Computed values

With r2SCAN+rVV10, we obtain for the Hf3Mo(311) surface (space group #225) a work function of 3.54 eV.
With r2SCAN meta-GGA, we obtain for the Sc2Au(101) surface (space group #62) a work function of 3.58 eV.